{"compound": "Al2O3-HfO2-SrO glass (molar ratio 42.9:37.1:20)", "method": "r2SCAN with HSE06's shift", "remark": "a learned potential made the glass", "calculated E_g (Tauc) [eV]": 5.881, "n(633 nm)": 1.791}